First-principles data

With r²SCAN-D4/SMD//B3LYP-D4, we obtain for the aqueous cleavage of the Si-O bond of SiF3-OSi(NH2)3 (a cluster model of silicon oxynitride) by water (helped by H3PO4) (3 further explicit waters, etchant at 1 mol/L, an alternative to the lowest path found, associative path) (remark: this method missed its lab check; rough, as a constrained structure stands in for a saddle) a largest free energy barrier at 25 °C measured from the reactants or any preceding minimum of 34.4 kJ/mol.